Calculated properties

With DFT (PBEsol), we obtain for Ca2NiCoN2 [No. 136] (remark: the magnetic order is undecided) a max. atomic moment of 0.33 Bohr magnetons, a Js of 0.04 T, a magnitude of the spin polarisation of the Fermi-level density of states of 18 % and a lowest energy among non-FM spin configurations, referenced to FM of 1 meV per magnetic atom.